DFT results

Formula & Symmetry & Theory & Remark & Formation energy from the elements [eV/atom] \\
\hline
CuHf & Pm-3m & PBEsol & - & -0.09 \\
Nb4HgAlC2 & P-6m2 & optB88-vdW & doubtful: it includes the strain energy of another functional's geometry & -0.58 \\
MnNi2Bi3S6 & C2/m & MACE-MPA-0 (machine-learned potential) & - & -0.30 \\
KB2BiO6 & R-3 & r2SCAN & - & -1.98 \\
CoReAs2 & P63/mmc & RPA@r2SCAN & - & 0.02 \\
V3WTi2C6 & P-3m1 & r2SCAN & - & -0.62 \\
La4RhLi3 & Pmm2 & PET-MAD-S 1.6 (machine-learned potential) & doubtful: it relaxed to a cell whose proportions differ from the given one's by over 8% & -0.13 \\
Al3MoC4 & R-3m & PBEsol & - & 0.28 \\
C18H12IN3O3 & P-1 & r2SCAN+D3(BJ) & - & -0.12 \\
U3Si2Ge2 & I4/mmm & optB88-vdW & doubtful: it includes the strain energy of another functional's geometry & -0.12 \\
Nb5Mn3 & P4/mmm & LDA & - & -0.07 \\
LiHfNO & Pmmn & r2SCAN & - & -2.48 \\